Crystal & Case & Theory & Remark & Result \\
\hline
W(110) (clean surface) & MoCl5 adsorbed on a full inhibitor layer of dichlorodimethylsilane (bound by SiMe2Cl2 → SiC2H6* + 2 Cl*; 2.0 per nm²), less one molecule per cell,, cell footprint 1.48 nm² & transition-state theory on rev-vdW-DF2//r2SCAN+rVV10 & not checked against measurements; the inhibitors move aside, over an unknown barrier; with estimated vibrations & k$_{B}$ T² d ln k$_{des}$/dT for molecular desorption at 400 °C 6.03 eV; log10(k$_{des}$/s⁻¹) for molecular desorption at 250 °C -39.4; log10(k$_{des}$/s⁻¹) for molecular desorption at 400 °C -26.5; log10(k$_{des}$/s⁻¹) for molecular desorption at 550 °C -18.2 \\
methylated amorphous SiO2 (a model of SiOCH), with 2.8 Si-CH3 and 1.4 OH per nm² & triethylaluminium adsorbed on a full inhibitor layer of (dimethylamino)trimethylsilane (bound by SiMe3(NMe2) + H* → SiC3H9* + C2H7N; 0.7 per nm²), 1.45 nm² cell & transition-state theory on optB88-vdW//r2SCAN+rVV10 & not checked against measurements; one patch of a glass that a learned potential made; the slab may have a lower form; with estimated vibrations & k$_{B}$ T² d ln k$_{des}$/dT for molecular desorption at 250 °C 0.88 eV; log10(k$_{des}$/s⁻¹) for molecular desorption at 150 °C 9.0; log10(k$_{des}$/s⁻¹) for molecular desorption at 250 °C 11.1; log10(k$_{des}$/s⁻¹) for molecular desorption at 350 °C 12.4 \\
amorphous HfO$_{2}$ with 6.7 OH/nm² & C6H6 adsorbed, cell footprint 1.19 nm² & transition-state theory on HSE06-D3(BJ)//r2SCAN+rVV10 & not checked against measurements; one patch of a glass that a learned potential made & k$_{B}$ T² d ln k$_{des}$/dT for molecular desorption at 250 °C 0.79 eV; log10(k$_{des}$/s⁻¹) for molecular desorption at 150 °C 5.8; log10(k$_{des}$/s⁻¹) for molecular desorption at 250 °C 7.6; log10(k$_{des}$/s⁻¹) for molecular desorption at 350 °C 8.8; log10(k$_{des}$/s⁻¹) for molecular desorption at 450 °C 9.6 \\
Ru(0001) (clean surface) & (benzene)(1,3-cyclohexadiene)ruthenium adsorbed on a full inhibitor layer of acetylacetone (enol) (bound by Hacac → C5H7O2* + ½ H2; 2.5 per nm²), less one molecule per cell,, cell footprint 1.57 nm² & transition-state theory on optB88-vdW//r2SCAN+rVV10 & not checked against measurements; with estimated vibrations & k$_{B}$ T² d ln k$_{des}$/dT for molecular desorption at 250 °C 0.87 eV; log10(k$_{des}$/s⁻¹) for molecular desorption at 150 °C 7.5; log10(k$_{des}$/s⁻¹) for molecular desorption at 250 °C 9.5; log10(k$_{des}$/s⁻¹) for molecular desorption at 350 °C 10.8 \\